crystal; case; functional; remark; stable charge with the Fermi level at the VBM of Si0.5Ge0.5 [e]; stable charge with the Fermi level at the CBM of Si0.5Ge0.5 [e]
Ge vacancy close to the interface of a Si0.5Ge0.5 epilayer pseudomorphically strained to Si(001); distance from interface 1 into the Si0.5Ge0.5: 3.5 Å; DFT-HSE06; "one site in one model; shallow levels aren't counted; a nearby site is lower; a lower state of another sort isn't counted"; 0.00; -2